compound, space group, case, method, result
O8 Sc1 Si2 Ta1, "I4̄, #82", lattice parameters set to LuSi₂TaO₈ values, PBE, mean nearest-neighbour distance 1.750 Å; Sc-site bond length averaged over the 8 nearest neighbours 2.254 Å
Cu1 Nb1, "R3̄m, #166", lattice parameters set to MoCu values, PBEsol, mean nearest-neighbour distance 2.643 Å; Nb-site bond length averaged over the 12 nearest neighbours 2.685 Å
Au1 Cl4 Ga1, "C2/m, #12", lattice parameters set to AuAlCl₄ values, PBE+D3(BJ), mean nearest-neighbour distance 2.433 Å; Ga-site bond length averaged over the 6 nearest neighbours 2.395 Å
In4CN3, Pm-3m, on the lattice of Zr4CN3, PBEsol, mean nearest-neighbour distance 2.292 Å; In-site bond length averaged over the 6 nearest neighbours 2.292 Å
C4 Cr1 Nb1 Ta2 V2, "Pm, #6", lattice parameters set to Ta₂HfNbV₂C₄ values, PBE, mean nearest-neighbour distance 2.116 Å; Cr-site bond length averaged over the 3 nearest neighbours 2.011 Å
Bi1 O6 Sc1 Sn2, "Imm2, #44", "-4.5% equibiaxial strain in (001), other strain components zero", PBE, mean nearest-neighbour distance 2.050 Å; shortest O–neighbor distance in the first coordination shell 1.962 Å; distance from oxygen to the furthest atom in its first coordination sphere 2.210 Å
HfNbO4, Pc, on the lattice of HfVO4, PBEsol, mean nearest-neighbour distance 1.979 Å; Nb-site bond length averaged over the 6 nearest neighbours 1.991 Å
B1 Co1 Pt1, "Ima2, #46", lattice parameters set to CoNiB values, PBEsol, mean nearest-neighbour distance 2.055 Å; Pt-site bond length averaged over the 15 nearest neighbours 2.436 Å
Ge1 O6 Si1 Ti1, "P2, #3", "ε = -3.6% along [001], all other strain components zero", r2SCAN, mean nearest-neighbour distance 1.663 Å; shortest O–neighbor distance in the first coordination shell 1.602 Å; distance from oxygen to the furthest atom in its first coordination sphere 1.795 Å
Al2 Ga1 Sb3, "P3m1, #156", "+2.4% equibiaxial strain in (101̄0), other strain components zero", PBEsol, mean nearest-neighbour distance 2.690 Å; shortest Sb–neighbor distance in the first coordination shell 2.685 Å; distance from antimony to the furthest atom in its first coordination sphere 2.725 Å
WMoCo6, P-6m2, "+2% uniaxial strain along [11-20], other dimensions held", PBE, mean nearest-neighbour distance 2.509 Å; shortest Co–neighbor distance in the first coordination shell 2.490 Å; distance from cobalt to the furthest atom in its first coordination sphere 2.685 Å
H1 Sc1 Te3 Zn2, "P6̄m2, #187", lattice parameters set to ScZn₂Te₃F values, PBEsol, mean nearest-neighbour distance 2.670 Å; H-site bond length averaged over the 3 nearest neighbours 2.270 Å
BST50, "Amm2, #38", "+4.5% equibiaxial strain in (001), other strain components zero", PBE, mean nearest-neighbour distance 2.062 Å; shortest Ba–neighbor distance in the first coordination shell 2.761 Å; distance from barium to the furthest atom in its first coordination sphere 3.032 Å
C2 Hf1 Si1, "P3m1, #156", lattice parameters set to TiSiC₂ values, PBEsol, mean nearest-neighbour distance 1.903 Å; Hf-site bond length averaged over the 4 nearest neighbours 2.045 Å
Co2 Cu1 Ni1, "Imm2, #44", +2.4% shear deformation between [100] and [010], PBEsol, mean nearest-neighbour distance 2.438 Å; shortest Co–neighbor distance in the first coordination shell 2.434 Å; distance from cobalt to the furthest atom in its first coordination sphere 2.517 Å
Hg6 Se5 Te1, "P3m1, #156", lattice parameters set to Cd₆Se₅Te values, PBE, mean nearest-neighbour distance 2.699 Å; Hg-site bond length averaged over the 4 nearest neighbours 2.716 Å